DFT results

compound	method	distance to the closest Al atom at the transition state for the easiest surface hop [Å]	vertical distance above the clean surface's outermost atom at the saddle of the minimum-barrier hop [Å]	Bader charge at the transition state of the lowest-barrier hop [e]	magnitude of the Hirshfeld atomic spin population N↑ − N↓ of the adatom at the easiest hop's saddle point [Bohr magnetons]
a single Cu adatom on Al(111) under 1.5% of biaxial tension	r2SCAN+rVV10	2.33	1.57	-1.20	0.00
Cl/RuAl(110) (single adatom, bare surface)	rev-vdW-DF2	2.37	2.04	-0.68	0.00